clean (0001) surface of β-Si3N4, F atom (in F4Mo; bonded to Mo; F-Mo 1.83 Å; one of 2 alike) of reacted MoF6 (split into F3Mo (on N) and 3 × F (on Si)), adsorbate coverage of 0.67 per nm² | r²SCAN on r²SCAN+rVV10 geometries (remark: the surface is metastable, as it has a lower form; other products may be lower; less sure, as electrons probably drifted into a level that the hole pulls down) | Bader charge of F (with the core hole, counting its charge): 0.06 e | adsorbate's gain of Bader electrons with the core hole (which overstates the charge transfer): 0.51
bare monoclinic HfO2(001), F atom (bonded to 2 Hf of the surface; F-surface Hf 2.08 to 2.16 Å) of reacted hexafluorobutadiene (split into C4F4 (on Hf and O) and 2 × F (on Hf)), coverage 0.95 per nm² | r²SCAN on r²SCAN+rVV10 geometries (remark: the surface is metastable, as it has a lower form; other products may be lower) | Bader charge of F (ground state): -0.75 e | Bader charge of F (with the core hole, counting its charge): -0.02 e | adsorbate's gain of Bader electrons with the core hole (which overstates the charge transfer): 0.19
α-germanium, monovacancy neighboring F in an interstitial position (V_Ge–F_i), at the measured lattice, charge -3, atom: F with 1 Ge at 1.79 Å, part of the defect | r²SCAN | Bader charge of F (ground state): -0.76 e
clean, distorted cubic TaN(100) surface, F atom (bonded to Si) of intact adsorbed SiF4, adsorbate coverage of 0.65 per nm² | r²SCAN on r²SCAN+rVV10 geometries (remark: the thin slab distorts; the surface is metastable, as it has a lower form; partly dissociated, with a bond stretched by over 18%) | Bader charge of F (ground state): -0.84 e | Bader charge of F (with the core hole, counting its charge): -0.05 e | adsorbate's gain of Bader electrons with the core hole (which overstates the charge transfer): 0.53